DFT results

Formula  Space group  Case  Functional  Remark  Cell spin magnetic moment [Bohr magnetons]  Maximum local spin moment [Bohr magnetons]
F4Pd  I41md  substitutional Co on the Pd site (Co(Pd)), 1 in 6  BLYP  -  1  0.654
HfO4Ti  Pmc21  substitutional Nb on the Ti site (Nb(Ti)), 1 in 4  vdW-DF  doubtful: the moment doesn't fit the electron count, so bands are partly filled on this k-mesh  0.563  0.151
O4ScTa  Cmmm  neutral Sc-on-Ta antisite defect (Sc(Ta)), 24-atom cell  DFT-PBEsol  doubtful: the moment doesn't fit the electron count, so bands are partly filled on this k-mesh  0.783  0.081
CaO6SrTi2  I-42m  neutral Ti-on-Ca antisite defect (Ti(Ca)), 40-atom cell  AM05  doubtful: the moment doesn't fit the electron count, so bands are partly filled on this k-mesh  0.687  0.558